DFT results

Task: estimate the DFT-LDA result for Sn3SiGe4 (space group R3) (remark: doubtful: it includes the strain energy of another functional's geometry).
Answer: ΔE_mix vs. R3 Sn₃Ge₅ and R3 Sn₃Si₅ -3.772 meV atom⁻¹